DFT results

crystal  case  method  remark  result
extra Ga atom in amorphous hydrogenated SiC (SiC:H) containing 42% H  charge 0, mean over cells  r²SCAN  the glass is a bond-switching model  total magnetisation at the starting point of the migration path 1 Bohr magnetons; nearest-neighbour distance of Ga in the initial state of migration 1.83 Å; strain energy of the glass in the initial state of migration 4.29 eV
N vacancy in the near-interface region of Si₃N₄ on polar-face GaN  3.3 Å into the GaN from interface 2, the N face, (000-1), of GaN against Si3N4, at a site bonded to 4 Ga  HSE  one site in one model  spin-only total magnetic moment of the supercell, charge state +3 0.00 Bohr magnetons; closest Ga–Ga distance across the vacancy at charge +3 3.85 Å
near-interfacial V_O in an amorphous HfO₂/InGaZn₄O₇ bilayer, both layers amorphous  1.8 Å into the amorphous HfO2 from interface 1, at a site bonded to 3 Hf  HSE  one site in one model; the defect moves or rebonds away from this site  spin-only total magnetic moment of the supercell, charge state +2 0.00 Bohr magnetons; closest Hf–Hf distance across the vacancy at charge +2 3.57 Å
an O vacancy near the interface of amorphous HfO2 on amorphous InGaZnO4  5.2 Å into the amorphous InGaZnO4 from interface 2, at a site bonded to 1 Ga + 2 In  HSE  one site in one model  spin-only total magnetic moment of the supercell, charge state +2 0.00 Bohr magnetons; shortest interatomic distance across the vacant site, Ga-In, for charge state q = +2 3.39 Å
O dangling bond (backed by one Si) near the interface of SiO2 on Si(110)  5.8 Å into the amorphous SiO2 from interface 1  HSE  one site in one model  spin-only total magnetic moment of the supercell, charge state 0 1 Bohr magnetons; nearest-neighbor distance of the O atom, to Si, charge state 0 1.651 Å; IAO partial charge on O (charge state 0) -0.50 e; max. Hirshfeld spin per atom (O, q = 0) 0.87 Bohr magnetons
O vacancy near the interface of HfO₂/SiO₂ on the Si(001) substrate  1.6 Å into the amorphous HfO2 from interface 2, the first interface of SiO2 with HfO2, at a site bonded to 3 Hf  HSE  one site in one model  spin-only total magnetic moment of the supercell, charge state -1 1 Bohr magnetons; closest Hf–Hf distance across the vacancy at charge -1 3.16 Å; max. Hirshfeld spin per atom (Hf, q = -1) 0.33 Bohr magnetons
magnesium atom replacing tin in a free-standing 1T-SnS₂ monolayer  -  HSE  such sites, shapes and spins missed their lab check  μ_spin, net, at charge -2 0.0 Bohr magnetons; nearest-neighbour Mg–S distance in charge state -2 2.62 Å; net atomic charge of Mg from Bader analysis, charge state -2 1.69 e
one N atom on pristine 2D SiO₂ (freestanding hexagonal bilayer)  at the transition state for passing through  HSE06-D3(BJ) on r²SCAN+rVV10 geometries  -  total magnetic moment 3 Bohr magnetons; computed E_gap(Γ) for a sheet supercell of 84 atoms 5.83 eV